Calculations on monoclinic strontium dioxide (SrO₂) [C2/c] (2.5 GPa) with GLLB-SC yield a computed band gap of 5.77 eV.